At the PBEsol on r2SCAN+rVV10 geometries level, perovskite BaTiO3 with 1 Ca for Ti and 1 O vacancy in 8 formula units (lowest arrangement found, stress-free, space group P1, pseudocubic axes a ≤ b ≤ c) (remark: not checked against measurements; a lower form of the perovskite cell exists; functionals give different space groups) shows a site-averaged aa component of the Ba Born effective charge tensor of 2.72 e, a mean barium dynamical effective charge along the b axis of 2.88 e, a mean Ba Born charge Z* parallel to the c axis of 2.73 e, a site-averaged aa component of the Ti Born effective charge tensor of 6.15 e, a mean titanium dynamical effective charge along the b axis of 4.86 e and a mean Ti Born charge Z* parallel to the c axis of 5.16 e.

According to PBEsol on r2SCAN+rVV10 geometries, perovskite BaTiO3 with 1 Ga for Ti and 1 Nb for Ti in 8 formula units (lowest arrangement found, stress-free, space group Cm, pseudocubic axes a ≤ b ≤ c) (remark: not checked against measurements) has a site-averaged aa component of the Ba Born effective charge tensor of 2.79 e, a mean barium dynamical effective charge along the b axis of 2.79 e, a mean Ba Born charge Z* parallel to the c axis of 2.83 e, a site-averaged aa component of the Ti Born effective charge tensor of 6.28 e, a mean titanium dynamical effective charge along the b axis of 6.28 e and a mean Ti Born charge Z* parallel to the c axis of 6.03 e.